First-principles data

Compound & Symmetry & Method & Mean atomic volume [Å³ per atom] \\
\hline
K6RhF12 & P-1 & r²SCAN & 18 \\
ZrZn4 & Fm-3m, cubic & r²SCAN & 16 \\